DFT results

With GAM, we obtain for the (100) surface of AgSn5 in Cmmm (5.0 Å film) an electronic density of states near the Fermi level (within about 0.2 eV) of 0.417 states/eV per atom. Calculations on rhombohedral Co₃Al₄ in R3̄m with WC yield an electronic density of states near the Fermi level (within about 0.2 eV) of 0.705 states/eV per atom. With HSEsol, we obtain for a monoclinic Ti₂Nb₃N₅(010) slab in C2/m (6.5 Å film) an electronic density of states near the Fermi level (within about 0.2 eV) of 0.330 states/eV per atom. Calculations on a (010)-cut slab of ScZrZn₃ (about 13 Å thick (on the ordered crystal's own axes)) with GAM yield an electronic density of states near the Fermi level (within about 0.2 eV) of 0.920 states/eV per atom. Calculations on a rhombohedral Ca₂Mg₄Zn(0001) slab in R3̄m (22.2 Å film) with vdW-DF2 yield an electronic density of states near the Fermi level (within about 0.2 eV) of 0.628 states/eV per atom. With PBEsol, we obtain for a tetragonal CaLa₄Zn₅(110) slab in P4/mmm (7.8 Å film) an electronic density of states near the Fermi level (within about 0.2 eV) of 0.924 states/eV per atom. Calculations on a tetragonal Y₂RhAl₄Ge₂(100) slab in I4/mmm (4.2 Å film) with N12 yield an electronic density of states near the Fermi level (within about 0.2 eV) of 0.450 states/eV per atom. Calculations on an orthorhombic Sc₂NiAs(010) slab in Amm2 (3.7 Å film) with PBEsol yield an electronic density of states near the Fermi level (within about 0.2 eV) of 1.141 states/eV per atom. With PBEsol, we obtain for a monoclinic RuBiAs(010) slab in P2₁/c (9.7 Å film) an electronic density of states near the Fermi level (within about 0.2 eV) of 0.493 states/eV per atom. Calculations on a (112̄0)-cut slab of PdSnSe₂ (about 8 Å thick (on the ordered crystal's own axes), with Pb for the outermost Sn) with PBEsol yield an electronic density of states near the Fermi level (within about 0.2 eV) of 0.633 states/eV per atom. Calculations on a hexagonal LaCu₃Ge₂(101̄0) slab in P6₃/mmc (7.1 Å film) with HSE06 yield an electronic density of states near the Fermi level (within about 0.2 eV) of 0.400 states/eV per atom. With HSE06, we obtain for a monoclinic Y₆CuSe₃S₂(010) slab in C2/m (5.9 Å film) an electronic density of states near the Fermi level (within about 0.2 eV) of 0.499 states/eV per atom. Calculations on a monoclinic Mn₅Fe₂(001) slab in C2/c (9.4 Å film) with PBEsol (remark: doubtful) yield an electronic density of states near the Fermi level (within about 0.2 eV) of 1.267 states/eV per atom, a spin polarization near E_F of -2.29 % and a highest spin moment of any atom of 2.865 Bohr magnetons. With r2SCAN, we obtain for an orthorhombic Ge₃C₂(110) slab in Imm2 (4.9 Å film) an electronic density of states near the Fermi level (within about 0.2 eV) of 0.314 states/eV per atom. With r2SCAN+SOC, we obtain for a tetragonal HfTi₂Ga₂(100) slab in P4/mbm (14.4 Å film) an electronic density of states near the Fermi level (within about 0.2 eV) of 1.066 states/eV per atom. With r2SCAN, we obtain for tetragonal Sc₅Sb₄S in I4/mmm an electronic density of states near the Fermi level (within about 0.2 eV) of 0.263 states/eV per atom. With LDA, we obtain for an atomically thin sheet of rhombohedral Zr₃TaSe₈ in R3̄m (1 layer) an electronic density of states near the Fermi level (within about 0.2 eV) of 0.361 states/eV per atom. With r2SCAN+D4, we obtain for a tetragonal SrIn₈(100) slab in I4/mmm (14.7 Å film) (remark: doubtful) an electronic density of states near the Fermi level (within about 0.2 eV) of 0.347 states/eV per atom. With PBEsol, we obtain for an orthorhombic La₃AlO(100) slab in Cmcm (7.6 Å film) an electronic density of states near the Fermi level (within about 0.2 eV) of 1.154 states/eV per atom. With r2SCAN, we obtain for an orthorhombic Cu₂AlTeSe₂(100) slab in Cmc2₁ (17.7 Å film) an electronic density of states near the Fermi level (within about 0.2 eV) of 0.610 states/eV per atom. Calculations on a trigonal Cu₂SnP₂(101̄1) slab in P3̄m1 (8.8 Å film) with r2SCAN+D3(BJ) yield an electronic density of states near the Fermi level (within about 0.2 eV) of 0.426 states/eV per atom. Calculations on the (100) surface of Co2B in I4/mcm (9.8 Å film) with PBEsol yield an electronic density of states near the Fermi level (within about 0.2 eV) of 1.195 states/eV per atom, a spin polarization near E_F of -55.95 % and a highest spin moment of any atom of 1.327 Bohr magnetons. Calculations on orthorhombic HfTa₃Si₂ in Fmm2 with HSE06 yield an electronic density of states near the Fermi level (within about 0.2 eV) of 0.436 states/eV per atom. Calculations on tetragonal La₂YSb₂ in P4/mbm with HSE06 yield an electronic density of states near the Fermi level (within about 0.2 eV) of 0.836 states/eV per atom.